DFT results

CTa (space group Fm-3m), freestanding 1.74-nm-thick (110)-oriented thin film, 11 atomic layers
functional: PBEsol on rescaled r2SCAN geometries
remark: not checked against measurements
energy per atom relative to the bulk crystal at 0 K: 0.285 eV/atom
excess energy per unit nominal surface area at 0 K: 3.60 J/m²

RhSi (space group P213), isolated [111] nanowire with a diameter of 1.3 nm, made, 84 atoms per repeat, as Rh42Si42
functional: PBEsol on rescaled r2SCAN geometries
remark: not checked against measurements; partly reconstructed from the ideal cut
energy per atom relative to the bulk crystal at 0 K: 0.550 eV/atom
excess energy per unit nominal surface area at 0 K: 2.24 J/m²

Ni2Si (space group Pnma), freestanding 1.75-nm-thick (001)-oriented thin film, 30 atomic layers, both faces Ni-terminated and cut 0.64 Å above the next Si layer
functional: PBEsol on rescaled r2SCAN geometries
remark: not checked against measurements
energy per atom relative to the bulk crystal at 0 K: 0.178 eV/atom
excess energy per unit nominal surface area at 0 K: 2.35 J/m²

NZr (space group Fm-3m), isolated [100] nanowire with a diameter of 1.03 nm, made, 32 atoms per repeat, as Zr16N16
functional: PBEsol on rescaled r2SCAN geometries
remark: not checked against measurements
energy per atom relative to the bulk crystal at 0 K: 0.570 eV/atom
excess energy per unit nominal surface area at 0 K: 1.99 J/m²

TaSi2 (space group P6222), free-standing 0.43 nm thick (10-11) film, 11 atomic layers, both faces Si-terminated and cut 0.67 Å above the next Si layer
functional: r2SCAN meta-GGA
remark: not checked against measurements; magnetic here, unlike the bulk, perhaps spuriously
formation energy per atom relative to the bulk compound at 0 K (chemical potential of excess atoms taken from silicon in the diamond structure): 0.870 eV/atom
nominal-area surface energy γ (0 K, excess atoms at the chemical potential of bulk Si in the diamond structure): 2.07 J/m²

Re (space group P63/mmc), free-standing 2.95 nm thick (10-11) film, 28 atomic layers, both faces Re-terminated and cut 0.35 Å above the next layer
functional: RPBE on rescaled r2SCAN geometries
remark: not checked against measurements
energy per atom relative to the bulk crystal at 0 K: 0.198 eV/atom
excess energy per unit nominal surface area at 0 K: 3.13 J/m²

Si2Ti (space group Fddd), isolated [100] nanowire with a diameter of 2.03 nm, made, with a the shortest axis and c the longest, 111 atoms per repeat, as Ti37Si74
functional: r2SCAN meta-GGA
remark: not checked against measurements
energy per atom relative to the bulk crystal at 0 K: 0.342 eV/atom
excess energy per unit nominal surface area at 0 K: 1.99 J/m²